First-principles data

Task: estimate the r2SCAN result for La2NiPt in P21/m.
Answer: principal component of the electric field gradient at the nickel site 2.87 ×10²¹ V/m², nickel electric field gradient (EFG) asymmetry parameter 0.13, magnitude of the Ni quadrupole coupling constant 11.2 MHz and highest Ni NQR frequency 5.64 MHz

Q: What does r2SCAN give for NiPt₆Sn in P4/mmm?
A: The principal component of the electric field gradient at the nickel site is 2.55 ×10²¹ V/m², the nickel electric field gradient (EFG) asymmetry parameter is 0.51, the magnitude of the Ni quadrupole coupling constant is 10.0 MHz, the highest Ni NQR frequency is 5.21 MHz, the principal component of the electric field gradient at the tin site is -2.26 ×10²¹ V/m² and the tin electric field gradient (EFG) asymmetry parameter is 0.23.

Q: What does r2SCAN give for In7Bi in I4/mmm?
A: The principal component of the electric field gradient at the bismuth site is 9.62 ×10²¹ V/m², the bismuth electric field gradient (EFG) asymmetry parameter is 0.00, the magnitude of the Bi quadrupole coupling constant is 98.1 MHz and the highest Bi NQR frequency is 16.4 MHz.

Task: estimate the r2SCAN result for ScHfSb in I4/mmm.
Answer: principal component of the electric field gradient at the scandium site -3.11 ×10²¹ V/m², scandium electric field gradient (EFG) asymmetry parameter 0.00, magnitude of the Sc quadrupole coupling constant 16.5 MHz, highest Sc NQR frequency 3.54 MHz, principal component of the electric field gradient at the hafnium site -11.0 ×10²¹ V/m² and hafnium electric field gradient (EFG) asymmetry parameter 0.08

Q: What does r2SCAN give for Cs5Rb2Au5 in C2/m?
A: The principal component of the electric field gradient at the rubidium site is -1.42 ×10²¹ V/m², the rubidium electric field gradient (EFG) asymmetry parameter is 0.96, the magnitude of the Rb quadrupole coupling constant is 4.60 MHz and the highest Rb NQR frequency is 2.62 MHz.

Q: What does r2SCAN give for La₃Pd₄ in R-3?
A: The principal component of the electric field gradient at the lanthanum site is -5.98 ×10²¹ V/m², the lanthanum electric field gradient (EFG) asymmetry parameter is 0.85, the magnitude of the La quadrupole coupling constant is 29.8 MHz and the highest La NQR frequency is 5.90 MHz.

Q: What does r2SCAN give for NbPt₁₂Sn₃ in P4/mmm?
A: The principal component of the electric field gradient at the niobium site is 1.09 ×10²¹ V/m², the niobium electric field gradient (EFG) asymmetry parameter is 0.00, the magnitude of the Nb quadrupole coupling constant is 8.43 MHz and the highest Nb NQR frequency is 1.40 MHz.

Task: estimate the r2SCAN result for La2NiGa8 in P4/mmm.
Answer: principal component of the electric field gradient at the lanthanum site 1.75 ×10²¹ V/m², lanthanum electric field gradient (EFG) asymmetry parameter 0.00, magnitude of the La quadrupole coupling constant 8.71 MHz, highest La NQR frequency 1.87 MHz, principal component of the electric field gradient at the nickel site -2.97 ×10²¹ V/m² and nickel electric field gradient (EFG) asymmetry parameter 0.00